Calculated properties

[DFT-HSE06] Zn2SnGeP4 (space group I-4), (101) surface, ending in P over Zn, P and Ge, from the bulk band edges: electron affinity = 3.52 eV
[DFT-HSE06] GaV2O5 (space group P-1), (01-1) surface, ending in Ga over half a plane of O, O and V, from the bulk band edges: electron affinity = 4.71 eV
[DFT-HSE06] scheelite-type CaF4Zn (112) surface, F-terminated, with 2 F beneath, from the bulk band edges: electron affinity = 2.65 eV
[r2SCAN+rVV10] h-BN (space group P63/mmc), (0001) surface, ending in BN over BN, from the bulk band edges: electron affinity = 1.98 eV [observed: BN (cubic, F-43m): electron affinity = -0.3 eV]
[DFT-HSE06] B4Ba5F2O10 (001) surface (space group C2/c, monoclinic), terminated by 2 O, with B and O beneath, from the bulk band edges: electron affinity = 0.18 eV
[r2SCAN+U] CrLiO6Si2 (110) surface (space group P21/c, monoclinic), terminated by 2 O, with 2 Cr beneath, from the bulk band edges: electron affinity = 3.37 eV
[DFT-HSE06] Ba5In4S7Te4 (010) surface (space group Imm2, orthorhombic), Te-terminated, with In beneath, from the bulk band edges: electron affinity = 3.67 eV
[DFT-r2SCAN] BaSi4O9 (space group P-6c2), (11-22) surface, ending in O over 2 O, SiO, O, O and Si, from the bulk band edges: electron affinity = 2.62 eV